First-principles data

We ran r2SCAN on rhombohedral ScW<sub>2</sub>Fe<sub>9</sub> [R-3m] and found that its saturation magnetic polarisation J<sub>s</sub> is 1.49 T and its spin polarization of the density of states at the Fermi level is 26 %.
When Sr6PdCu [R-3] is calculated with r2SCAN, the saturation magnetic polarisation J<sub>s</sub> is 0.008 T and the spin polarization of the density of states at the Fermi level is 4 %.